Zn6HfO8 (Fm-3m) / LDA (remark: doubtful: it includes the strain energy of another functional's geometry) / energy of formation -1.90 eV/atom
ScSbS3 (R3c) / r2SCAN / volume 24.5 Å³/atom
ReMoS3Te (P3m1), pressure: 1.5 GPa / rVV10 / lowest optical phonon at the zone centre (negative if imaginary) 27.44 cm⁻¹
Ba2SnO4 (Pbam), same cell size and shape as Ba2PtO4 / HSE06 / lowest optical phonon at the zone centre (negative if imaginary) 67.36 cm⁻¹
Hf3PtSe6Te2 (P2/m) / HSE06+D3(BJ) / volume 24.2 Å³/atom
Zr2S3Te (P3m1) / AM05+SOC / calculated band gap 0.00 eV
K2HgTe2 (I4/mmm) / MACE-MPA-0 (machine-learned potential) (remark: doubtful: it relaxed to a cell whose proportions differ from the given one's by over 8%) / energy of formation -0.76 eV/atom
NbNi4Ga (C2/m), (010)-plane biaxial strain: +2%, cell clamped out of plane / r2SCAN (remark: without LO-TO splitting) / top optical phonon 282 cm-1
CaMg2P2 (P-3m1), -2.4% uniaxial strain parallel to [0001] / PET-OMat-S (machine-learned potential) / lowest optical phonon at the zone centre (negative if imaginary) 162.2 cm⁻¹ / mean lattice thermal conductivity at 300 K 7.180 W/(m K) / lattice thermal conductivity across the c axis at 300 K 7.264 W/(m K) / lattice thermal conductivity along the c axis at 300 K 7.011 W/(m K) / mean lattice thermal conductivity at 300 K with a single isotope of each element 7.333 W/(m K)
Ru2Mo3N5 (P-6m2) / PET-MAD-S 1.6 (machine-learned potential) (remark: without LO-TO splitting) / top optical phonon 667 cm-1
CaRu2GeAs (I4mm), under biaxial strain of +1% in the (100) plane / PBEsol / lowest optical phonon at the zone centre (negative if imaginary) 137.8 cm⁻¹
Ca2Si3GeO10 (P-1) / rigid-ion Morse (force field) / transverse speed of sound in a polycrystal 4.158 km/s / elastic Debye temperature 626.9 K
Hf3Mn2Pd (P4/mmm) / HSE06 / energy of formation 0.03 eV/atom
ZnAl2Se4 (P-42m), uniaxial ε_[110] = +1.5%, ε⊥ = 0 / r²SCAN+rVV10 / energy relative to the unstrained cell 1.806 meV/atom / uniaxial stress, positive in tension 1.614 GPa
PbZnSe2 (Pmn2_1) / HISS / calculated band gap 1.98 eV
NaHgSbS4 (I-4) / DD-RSH-CAM / calculated smallest direct gap 3.457 eV
WAg2Cu (I4/mmm), same cell size and shape as WRh2Cu / LDA / density of states within about 0.2 eV of the Fermi level 0.685 states/eV per atom / mean Fermi velocity 3.036 10⁵ m/s
Rb3YCl6 (R-3) / HSE06 / volume 36.3 Å³/atom
SrZrAu2 (P4/mmm), same cell size and shape as SrZrPd2 / HSE06 / density of states within about 0.2 eV of the Fermi level 0.666 states/eV per atom
Tl4Cu3AgS4 (I-42m) / SCAN+rVV10 / hole mass (harmonic mean over directions) 0.599 m_e
H6O2ICl (R3m), under biaxial strain of -2% in the (0001) plane / PET-MAD-S 1.6+D3(BJ) (machine-learned potential) / lowest optical phonon at the zone centre (negative if imaginary) 68.11 cm⁻¹
BaCo2F6 (P-31m), +2.4% uniaxial strain parallel to [11-20] / HSE06 / lattice constant c 5.494 Å / density 4.281 g/cm³ / mean distance to the nearest neighbour 2.113 Å / shortest distance from Co to its first shell of neighbours 2.050 Å / longest distance from Co to its first shell of neighbours 2.071 Å / mean transverse strain -0.936 %
MgAl2O4 spinel, (110)-plane biaxial strain: -3%, cell clamped out of plane / PBEsol / energy relative to the unstrained cell 27.17 meV/atom / mean in-plane stress, positive in tension -15.69 GPa
GaAl3N4 (C2/m), under biaxial strain of -1% in the (001) plane / r2SCAN / longest distance from N to its first shell of neighbours 2.084 Å / strain normal to the (001) plane 0.615 %